First-principles data

Crystal & Space group & System & Functional & Remark & Result \\
\hline
monoclinic zirconium oxide & P2$_{1}$/c & defect pair of aluminum at the zirconium position and aluminum at the zirconium position, charge -1, spin 1/2, about C1 symmetry, nucleus: Zr with 7 O at 2.09 to 2.25 Å, 4.0 Å from the atom with the most spin & DD-PBE0 on HSE06 geometries & this charge is never the stable one; the isotropic part is numerically unsure by about 3 MHz; the isotropic part lacks core polarization & ⁹¹Zr Fermi contact term A$_{iso}$ -0.41 MHz \\
In-doped wurtzite CdS (P6₃mc) with 6.25% of the Cd sites replaced by In (1.2×10²¹ cm⁻³) & - & periodic array of neutral dopants, at the undoped r2SCAN+rVV10 lattice, no spin-orbit coupling & HSE06 on r2SCAN geometries & not checked against measurements; the Fermi level is uncertain & electron Fermi energy referenced to the conduction band edge 1.295 eV \\
amorphous In-Ga-Zn-O (In:Ga:Zn = 3:2:1) & - & In atom (neighbours O at 2.02, 2.07, 2.18, 2.22, 2.30 and 2.50 Å; nearest metal In at 3.00 Å), defect-free, quenched sample 5 & r2SCAN & not checked against measurements; a learned potential made the glass & ΔE$_{B}$(In 1s, initial state) with respect to the pristine-film In average -0.12 eV \\
bare InAs film surface, (110) orientation & - & reaction AlMe3 → AlMe2* + Me* (dissociative adsorption), 1.57 nm² cell & ωB97M-V//r2SCAN+rVV10 & not checked against measurements & E$_{ads}$ of the unreacted molecule (negative = bound) -1.22 eV; E(product) − E(separated reactants) -1.17 eV; ΔE$_{rxn}$ from the separated reactants to the product, at the most favourable site found -1.08 eV \\
a-In-Zn-O (cation ratio In:Zn = 5:1) & - & nearest metal to an H on metal at interstitial H (charge -1) & HSE06 on r2SCAN geometries & such values missed their lab check; a learned potential made the glass; some sites include a lasting rearrangement of the glass; most sites probably have a lower form & absolute ⁶⁷Zn C_Q (mean of 5 sites where that metal is Zn) 16.4 MHz; minimum magnitude of the ⁶⁷Zn quadrupolar coupling constant C_Q over 5 sites where that atom is Zn 12.4 MHz; maximum absolute nuclear quadrupole coupling constant C_Q of zinc-67 among 5 sites where that atom is zinc 20.3 MHz; ⁶⁷Zn C_Q magnitude std. dev. (1σ, 5 Zn sites) 3.3 MHz \\
the aqueous cleavage of the Ge-Ge bond of Ge(OH)3-GeH3 (a cluster model of germanium) by F⁻ with NH4⁺ & - & 3 further explicit waters, etchant at 1 mol/L, its parts already together, associative path & PBE0-D3(BJ)/SMD//B3LYP-D4 & this method missed its lab check & Gibbs free energy of the product complex relative to the separated reactants at 25 °C 52.0 kJ/mol \\
gas-phase reaction V(SiMe3)Cl3 → VCl3 + SiMe3 & - & - & a collision-limit estimate on PBE0-D3(BJ) & not checked against measurements & log10 of the upper limit to the high-pressure-limit rate constant (s⁻¹) at 200 °C 2.1; log10 of the upper limit to the high-pressure-limit rate constant (s⁻¹) at 300 °C 5.2; log10 of the upper limit to the high-pressure-limit rate constant (s⁻¹) at 400 °C 7.3 \\
gaseous Nb(NtBu)F3 & - & name: (tert-butylimido)trifluoroniobium & binary-encounter-Bethe (BEB) theory on G0W0 levels//ωB97X-D3(BJ) & not checked against measurements & total ionisation cross section σ$_{ion}$ for 12 eV electrons 0.313 Å²; total ionisation cross section σ$_{ion}$ for 15 eV electrons 1.52 Å²; total ionisation cross section σ$_{ion}$ for 20 eV electrons 5.75 Å²; total ionisation cross section σ$_{ion}$ for 30 eV electrons 12.4 Å²; total ionisation cross section σ$_{ion}$ for 50 eV electrons 18.4 Å²; total ionisation cross section σ$_{ion}$ for 70 eV electrons 20.3 Å² \\
clean Pd(111) & - & O atom (in C5MoO5; bonded to C; O-C 1.16 Å; one of 3 alike) of reacted Mo(CO)6 (split into C5MoO5 (on Pd) and CO (on Pd)), coverage 0.95 per nm² & r2SCAN ΔSCF on r2SCAN+rVV10 geometries & its lab check passed, but had no case like this; other products may be lower & BE(O 1s) relative to the Fermi edge with single-line experimental calibration 531.27 eV \\
CH$_{3}$OH adsorbed on the (10-15) surface of ruthenium precovered with 1.2 dmpd per nm² & - & 1.69 nm² cell, dmpd: 2,4-dimethylpentadienyl & optB88-vdW//rev-vdW-DF2 & the same calculation in rev-vdW-DF2 missed its lab check on clean surfaces; the clean surface's cell may differ in width & change in adsorbate binding energy from the clean surface (positive = weakened, negative = strengthened) 0.05 eV \\
bare m-HfO$_{2}$(001) surface & - & F atom (bonded to C; F-C 1.36 Å; one of 3 alike) of intact adsorbed hexafluoroacetylacetone (enol), coverage 0.95 per nm² & HSE06 ΔSCF on r2SCAN+rVV10 geometries & its lab check passed, but had no case like this; the surface is metastable, as it has a lower form; at best metastable, as a reacted form is lower; a bond of the surface opens & F 1s core-level binding energy (CLBE, from the surface's pre-adsorption vacuum level, aligned to one measured peak) 693.37 eV \\
cubic diamond (carbon) & - & defect pair of a substitutional boron impurity and a substitutional nitrogen impurity, charge -1, spin 1/2, about Cs symmetry, nucleus: C with 4 C at 1.53 to 1.54 Å, 3.74 Å from the atom with the most spin, mean of 2 alike & HSE06 & - & ¹³C isotropic hyperfine parameter a$_{iso}$ 12.9 MHz; b(¹³C) (where A∥ = a + 2b) 1.04 MHz; Voronoi spin population of the atom 0.009 electrons; N$_{s}$↑ − N$_{s}$↓ in the atom's PAW sphere 0.002 electrons; local p-channel spin population (PAW-sphere projection) 0.004 electrons \\